DFT results

r²SCAN gives phosphorus-site arsenic (As_P) (next to 6 Cr and 3 Nb) in NbCrP (P31m) (site fraction 1/9) a density of states within about 0.4 eV of the Fermi energy of 0.588 states/eV per atom, a net magnetic moment of the simulation cell (spin only) of 0.000 Bohr magnetons and a maximum spin magnetic moment on a single atom of 0.000 Bohr magnetons.
r²SCAN predicts that a neutral niobium monovacancy (V_Nb) (site 1 of 3) in Ta2Nb5 (I4/mmm) (35-atom simulation cell) has a density of states within about 0.4 eV of the Fermi energy of 1.312 states/eV per atom.